DFT results

With ωB97M-V/C-PCM//B3LYP-D4, we obtain for the breaking of the silicon-silicon bond in SiH(SiH$_{3}$)$_{2}$-SiH$_{3}$ (a molecular model of silicon) by the F⁻ ion in water (extra explicit waters: 4, etchant: 1 M, mechanism: associative) (remark: this method missed its lab check) a Gibbs energy of the reactant complex relative to the separated reactants (25 °C) of 32.3 kJ/mol, a Gibbs energy of the first transition state relative to the separated reactants (Si-F forms, 25 °C) of 61.1 kJ/mol, a Gibbs energy of the first intermediate relative to the separated reactants (adduct, 25 °C) of 54.0 kJ/mol, a Gibbs energy of the second intermediate relative to the separated reactants (with the bond broken and a new group on the center, 25 °C) of 98.2 kJ/mol, a Gibbs energy of the third intermediate relative to the separated reactants (with the bond broken and a new group on the center, 25 °C) of 95.6 kJ/mol and a Gibbs energy of the fourth transition state relative to the separated reactants (H transfer, 25 °C) of 97.0 kJ/mol. Calculations on the Si–Ge oxidation reaction between ClO⁻ and the SiH(GeH$_{3}$)(OH)–GeH$_{3}$ molecular cluster model of SiGe in aqueous solution (3 additional explicit water molecules, 1 M etchant, single-step oxidation) with r²SCAN-D4/SMD//B3LYP-D4 (remark: this method missed its lab check) yield a Gibbs energy of the reactant complex relative to the separated reactants (25 °C) of 12.4 kJ/mol, a Gibbs energy of the transition state relative to the separated reactants (Si-O forms, Ge-O forms, Si-Ge breaks and O-Cl breaks, 25 °C) of 38.7 kJ/mol and a Gibbs energy of the product complex relative to the separated reactants (25 °C) of -410.2 kJ/mol. With ωB97M-V/SMD//B3LYP-D4, we obtain for the aqueous etch step in which acid hydrolysis with H$_{3}$O⁺ breaks the Si-N bond of SiF$_{2}$-NH in silicon nitride modeled as the ring cluster SiF$_{2}$NH(SiH$_{2}$NH) (3 extra explicit H2O, [etchant] = 1 M, direct route, no adduct) (remark: this method missed its lab check) a Gibbs energy of the reactant complex relative to the separated reactants (25 °C) of 36.4 kJ/mol and a Gibbs energy of the product complex relative to the separated reactants (25 °C) of -108.5 kJ/mol. Calculations on the aqueous oxidation of the Ge-Ge bond of GeH3-GeH3 (a cluster model of germanium) by H2O2 with HF (extra explicit H2O: 3, etchant: 1 M and preassociated, oxidation: single-step) with ωB97M-V/SMD//B3LYP-D4 (remark: this method missed its lab check) yield a Gibbs energy of the reactant complex relative to the separated reactants (25 °C) of 25.9 kJ/mol and a Gibbs energy of the product complex relative to the separated reactants (25 °C) of -339.0 kJ/mol.